formula	symmetry	method	result
cubic intermetallic PtCuIn	F-43m	MACE-MPA-0 (machine-learned potential)	shear modulus (Hill average) 9.54 GPa; Young's modulus (Hill average) 27.78 GPa; elastic constant C11 111.2 GPa; elastic constant C12 100.8 GPa; elastic constant C44 14.25 GPa; Poisson's ratio (Hill average) 0.456
rhombohedral Pb2SeTe	R-3m	GGA-PBEsol	density 8.374 g/cm³; mean distance to the nearest neighbour 3.101 Å; lattice constant a 4.433 Å; lattice constant c 21.71 Å; mean distance from the Pb site to its 6 nearest neighbours 3.136 Å